formula & symmetry & system & theory & remark & result \\
\hline
Ru & P63/mmc & randomly placed V atoms on Ru sites, 3.1 per 100 lattice sites, atoms at rest, averaged over directions & r²SCAN + Kubo-Greenwood on PBEsol geometries & - & ρ_res 6.7 μΩ·cm; ρ_res/c (c = defect concentration) 2.1 μΩ cm per % of sites \\
rhombohedral perovskite LaAlO3 & - & substitutional Ce on the Al site (CeAl) & r2SCAN meta-GGA & - & unpaired electron count at charge +1 0.0; unpaired electron count at charge 0 1; on-site magnetic moment of Ce in the 0 charge state, integrated over the PAW sphere 0.84 Bohr magnetons \\
amorphous 10:1:1 indium-gallium-zinc oxide & - & O atom (bonded to 2 In and 1 Ga; 3.66 Å from the defect) at an O vacancy holding one H (charge -1; as H on metal; the missing O was bonded to 4 In; nearest metals In at 2.0 Å, In at 2.5 Å, In at 2.5 Å, Ga at 2.7 Å and In at 3.2 Å) & LAK on r²SCAN geometries & such values missed their lab check; a learned potential made the glass; it may ionize in a larger cell; metals trap two of the electrons, and in HSE06 such forms are almost never as stable as charge +1; includes a lasting rearrangement of the glass & C_Q(¹⁷O) 4.26 MHz \\
monoclinic ZrO2 & - & substitutional C on the O site complexed with substitutional Nb on the Zr site (CO–NbZr), O site (3 × Zr, 2.05–2.16 Å), q = +3 & r2SCAN meta-GGA & such values missed their lab check, which had only other elements & initial-state Zr 3d BE shift vs. pristine bulk (one atom at 2.9 Å from the defect center, lower-valued of 2 distinct environments there) 0.31 eV; initial-state chemical shift of the zirconium 3d binding energy, referenced to the perfect lattice, for the atom with the higher value of 2 distinct kinds lying 2.9 Å from the centre of the defect 0.65 eV; initial-state ΔBE(Zr 3d) vs. defect-free crystal (single atom at r = 3.3 Å from defect center) 0.79 eV; initial-state ΔBE(Zr 3d) vs. defect-free crystal (single atom at r = 3.5 Å from defect center) 0.79 eV \\
sixfold-coordinated site on GaF3(01-12) & - & ligand transfer F* + TiCl4 → Cl* + TiFCl3, which hands Cl to a top Ga atom (originally bonded to 6 F), surface area of 2.01 nm² per cell & RPBE//r²SCAN+rVV10 & not checked against measurements & adsorption energy of the unreacted molecule (negative = exothermic) 0.22 eV; reaction energy from the separated reactants to the separated products -0.08 eV; reaction energy from the separated reactants to the adsorbed products, before desorption 0.32 eV; product desorption energy -0.39 eV; net reaction energy including product desorption, relative to the separated reactants, for the lowest-energy surface form found -0.37 eV \\
TiN(111), with a full layer of F in the places of the next N & - & band of the symmetric Ti-F stretch of F bonded to three Ti (the higher in wavenumber of 2 such; one mode per cell), in-plane cell area of 0.9 nm² & r²SCAN+rVV10 & not checked against measurements; an idealized termination & out-of-plane IR intensity per cell 120 km/mol \\
gas-phase dissociative electron attachment e⁻ + Si(CH2tBu)Cl3 → Si(CH2tBu)Cl2⁻ + Cl & - & - & CCSD(T)//ωB97X-D3(BJ) & not checked against measurements & thermochemical threshold at 0 K 2.49 eV \\
ordered Hf0.5Zr0.5O2 & Pc, #7 & substitutional C on the O site complexed with substitutional Si on the Hf site (CO–SiHf), polar orthorhombic phase, Hf and Zr in alternate (001) planes, charge +2, at a 4-fold site of O, C1 symmetry, local vibrational mode: the highest of 3 & r2SCAN meta-GGA & its lab check passed, but had no case like this & harmonic isotopic shift Δν relative to ¹²C on ¹³C labeling of the defect's C atom -26.9 cm^-1; change in harmonic wavenumber when the defect's silicon-28 atom is replaced by silicon-30 -2.5 cm^-1; harmonic isotopic shift on replacing ¹⁶O with ¹⁸O at a site 1.44 Å from the defect's C -8.2 cm^-1 \\
*CH2NH2 → *CHNH2 + *H over Pt(111) & - & - & rev-vdW-DF2 & not checked against measurements & energy change of the surface reaction, each species adsorbed on its own 0.02 eV \\
tetragonal SiO2 & P4_12_12, #92 & α-cristobalite, uniaxial tension along [110], other stresses relaxed & HSE06 on r²SCAN geometries & the same calculation in r2SCAN missed its lab check; the structure may change to another form before the highest stress; in r2SCAN an instability sets in before the peak & ideal tensile strength estimated at the r2SCAN peak strain 69.8 GPa \\
surface reaction HCOOH* → HCOO* + H* over Ir(111) at a Me-amd coverage of 2.5 per nm² & - & 1.61 nm² cell, Me-amd: N,N'-dimethylacetamidinate & r²SCAN+rVV10//rev-vdW-DF2 & not checked against measurements & energy change of the surface reaction, each species adsorbed on its own -0.78 eV \\
trigonal Pd2Al3 & P-3m1, #164 & unsupported Ø 0.63 nm nanowire with [0001] axial orientation, made, wire stoichiometry Al6Pd4, 10 atoms in the 1D unit cell & PBEsol on rescaled r²SCAN geometries & - & Fermi-level density of states D(E_F) after broadening (E_F lying in the energy gap) 0.0129 states/(eV atom) \\
beta-Si3N4 & P63/m & C on Si's site, net spin 0 μB at charge 0 and 1 μB at charge -1 & HISS & one charge is never the lowest (negative U); this method missed its lab check & acceptor ionization energy (−/0) 4.71 eV; (−/0) CTL below the CBM 1.92 eV \\
bare Cu(110) surface & - & band of the antisymmetric deformation of CH3 bonded to N (4 modes per cell) at the reacting site after the step SiMe3(NMe2) → SiMe3* + NMe2*, in-plane cell area of 1.1 nm² & rev-vdW-DF2 & not checked against measurements; the product may have lower forms & out-of-plane IR intensity per cell 2.1 km/mol \\
elementary step H2* → 2 H* on the Al/Rh-terminated (110) surface of RhAl bearing 4.9 preadsorbed I per nm² & - & in-plane cell area 1.01 nm² & optB88-vdW//rev-vdW-DF2 & the same calculation in rev-vdW-DF2 missed its lab check on clean surfaces' barriers & activation energy (E_a) relative to the adsorbed reactant state 0.07 eV; activation energy of the reverse reaction from the separately adsorbed products 0.51 eV; E_TS − E(gas-phase reactant) -0.03 eV; change in transition-state energy from the clean surface, with both energies relative to the gas 0.35 eV \\
H-terminated Si(110) (apart from the reaction site) & - & band of the umbrella of SiH3 bonded to Ge (mixed with the umbrella of SiH3 bonded to Si; one mode per cell) at the reacting site after the step Si2H6(g) → SiH3* + SiH3* (at two bonded surface atoms (bare Si and bare Ge)), in-plane cell area of 1.3 nm² & r²SCAN+rVV10 & not checked against measurements; the product may have lower forms & out-of-plane IR intensity per cell 3.3 km/mol \\
cubic C & Fd-3m, #227 & Co on a lattice site (CoC), q = -2, spin state 2S = 3 & HSE06 hybrid DFT & its small supercell probably lowers the symmetry; from a small supercell, whose images affect the defect strongly & Co–C distance to the 4 nearest C neighbors 1.76 Å; k_stretch(Co–C) for the 4 nearest C atoms 25.5 eV/Å² \\
nitrogen at the Σ19 (116)[1-10] symmetric tilt boundary of body-centered cubic W & - & area per solute atom of 0.62 nm² & r2SCAN meta-GGA & not checked against measurements; the host has moments that may be an artifact & solute segregation energy at the fracture surface, lowest-energy site of both surfaces, relative to an interstitial site in bulk W (negative means attraction to the surface) -3.89 eV \\
polar orthorhombic (Pca21) Hf0.5Zr0.5O2 with uncompensated vacancies on 1.56% of the O sites & - & (111) film at +2% biaxial strain, one quasi-random Hf16Zr16O63 cell, uniform polarization reversal with the polar and spacer layers swapping roles & r2SCAN meta-GGA & the same calculation in r2SCAN+rVV10 missed its lab check; another path to the same state is lower; real films switch at far lower fields & E_c,int from the path's maximum slope, forward direction 11.6 MV/cm; intrinsic switching field from the maximum slope of the energy path, backward 11.8 MV/cm \\
amorphous ZrSiO4 & - & reaction Si-O + H2 → Si-H + H-O of one molecule with one Si-O bond, mean over 3 typical bonds & r²SCAN on r²SCAN+rVV10 geometries & the same calculation in r2SCAN+rVV10 missed its lab check on reaction energies; a learned potential made the glass; the search is unsure in glasses with a metal; at some sites the attacked bond doesn't fully break & E(product) − E(empty glass) − E(free molecule) 1.96 eV \\
CHC(a) → CH(a) + C(a) on the rhodium (100) surface & - & - & optB88-vdW//rev-vdW-DF2 & the same calculation in rev-vdW-DF2 missed its lab check & activation energy (E_a) relative to the adsorbed reactant state 1.21 eV \\
AlAs (F-43m) with Zn on 1.56% of the Al sites (3.4×10²⁰ cm⁻³) & - & periodic array of neutral dopants, at the undoped r2SCAN lattice, no spin-orbit coupling & r2SCAN meta-GGA & the same calculation in HSE06 missed its lab check & calculated ΔE_g (undoped host, same hole density, jellium background) 0.012 eV; hole effective mass from the plasma frequency (undoped host in jellium, same p) 0.540 m0; unscreened plasmon energy of the undoped host at matched hole density in a homogeneous neutralizing background 0.934 eV \\
RuAl (CsCl prototype) with Al replaced by Co at the Σ5 [001](210) STGB & - & solute coverage 2.51 atoms/nm² & PBEsol + Landauer transport & the same calculation in r2SCAN missed its lab check on pure metals' clean boundaries; the functionals differ widely on the added resistance; what a magnetic solute adds depends strongly on the functional; the functionals differ on the solute's moment; may not be converged & specific resistance, ↑ spin channel only 3.60 fΩ m²; spin-down specific resistance 3.47 fΩ m² \\
amorphous 1:2:1 indium-gallium-zinc oxide & - & O atom (bonded to 3 In and 1 Zn; 3.56 Å from the defect) at interstitial H (charge -1; as a hydroxyl; nearest metals In at 2.5 Å, Zn at 2.6 Å, In at 2.7 Å, In at 2.7 Å and Zn at 2.8 Å) & LAK on r²SCAN geometries & such values missed their lab check; a learned potential made the glass; it may ionize in a larger cell; metals trap two of the electrons, and in HSE06 such forms are almost never as stable as charge +1; includes a lasting rearrangement of the glass & C_Q(¹⁷O) 3.14 MHz \\